Compound  Space group  System  Theory  Result
EuOF (europium oxide fluoride)  R-3m, No. 166  at 300 K  DFT (r2SCAN)  single-grain lattice thermal conductivity κl (a axis, 100 nm grain) 6.2 W/(m K); intragrain lattice thermal conductivity along b for a grain size of 100 nm 6.2 W/(m K); intragrain lattice thermal conductivity along c for a grain size of 100 nm 3.9 W/(m K)
Mo2W3Nb2  R-3m, No. 166  -  DFT (r2SCAN)  EPC constant λ 0.23; percentage of the electron-phonon coupling constant λ from the three lowest branches 18 %; superconducting transition temperature 0.00 K; anisotropic Tc 0.00 K; renormalized Sommerfeld coefficient γ0(1 + λep) 8.7 mJ/(K² mol of formula units); electronic density of states N(EF) for both spin directions 0.43 per eV per atom
FeGaF6  R-3  -  r2SCAN+U  vibrational free energy F_vib at T = 50 K 57 meV atom⁻¹; vibrational free energy F_vib at T = 100 K 55 meV atom⁻¹; vibrational free energy F_vib at T = 200 K 45 meV atom⁻¹; vibrational free energy F_vib at T = 298 K 27 meV atom⁻¹; vibrational free energy F_vib at T = 600 K -67 meV atom⁻¹; vibrational free energy F_vib at T = 1000 K -249 meV atom⁻¹
V2Mn2BaO8  I41/acd, No. 142  at 600 K  r2SCAN+U  κL 1.3 W/(m K); lattice contribution to thermal conductivity in the isotopically pure limit 1.3 W/(m K); lattice thermal conductivity at a grain size of 100 nm 1.2 W/(m K); phonon thermal diffusivity Dph 0.45 mm²/s; constant-volume volumetric heat capacity ρc_v 2.88 MJ/(m³ K); anharmonic phonon linewidth as a percentage of phonon frequency (weighted by heat capacity) 5.7
M'-terbium orthotantalate  -  holes  r2SCAN+SOC  S (600 K, doping 1e+18 cm⁻³) 721 μV K⁻¹; S (600 K, doping 1e+19 cm⁻³) 523 μV K⁻¹; S (600 K, doping 1e+20 cm⁻³) 329 μV K⁻¹; S (600 K, doping 1e+21 cm⁻³) 165 μV K⁻¹
AuBaGe3  I4mm, No. 107  -  DFT (r2SCAN)  superconducting transition temperature for μ* = 0.10 0.59 K; superconducting transition temperature for μ* = 0.16 0.00 K
GaMgF5  C2221, No. 20  at 300 K  DFT (r2SCAN)  50% quantile of the κL-weighted phonon frequency distribution 63 1/cm; 90% quantile of the κL-weighted phonon frequency distribution 198 1/cm
Ag2BaGe2  I4/mmm, No. 139  -  DFT (r2SCAN)  rms thermal displacement of Ba atoms parallel to c at 298 K 0.104 Å; r.m.s. amplitude of thermal vibration of Ba transverse to the c-axis at T = 298 K 0.088 Å; rms thermal displacement of Ag atoms parallel to c at 298 K 0.106 Å; r.m.s. amplitude of thermal vibration of Ag transverse to the c-axis at T = 298 K 0.130 Å; rms thermal displacement of Ge atoms parallel to c at 298 K 0.102 Å; r.m.s. amplitude of thermal vibration of Ge transverse to the c-axis at T = 298 K 0.101 Å